* α-cristobalite SiO2(101) with 4.9 single silanols per nm², reaction O-Sb(OEt)2* + H → O-Sb(OEt)(OCHMe)* + H2 (hydrogen abstraction by a radical; following O-H* + Sb(OEt)3 → O-Sb(OEt)2* + EtOH; the grafted Sb is bonded to one O of the surface), 1.63 nm² cell: r2SCAN+rVV10 H-H distance at the transition state (a bond that the reaction forms) 1.08 Å, C-H distance at the transition state (a bond that the reaction breaks) 1.23 Å, lower bound on the transition state's imaginary frequency 814 cm-1